Computed values

hexagonal Zr7Hf2 (space group P-62m) by r²SCAN => formation enthalpy 0.03 eV/atom
blödite-type Na2Fe(SO4)2·4H2O by r2SCAN+U => formation enthalpy -1.51 eV/atom
monoclinic BiAc2K3Se6 (space group C2/m) by r2SCAN+rVV10 => formation enthalpy -1.70 eV/atom
orthorhombic Al6W (space group Cmcm) by r²SCAN => formation enthalpy -0.03 eV/atom
C14H10CuN2O8 (space group P-1) by r2SCAN+rVV10 => formation enthalpy -0.48 eV/atom
tetragonal Ga2RhNiY (space group I-4m2) by r²SCAN => formation enthalpy -0.72 eV/atom
trigonal In3Au4Sb3 (space group P3m1) by r²SCAN => formation enthalpy -0.12 eV/atom
triclinic Os2NaBr8 (space group P-1) by r2SCAN+rVV10 => formation enthalpy -0.48 eV/atom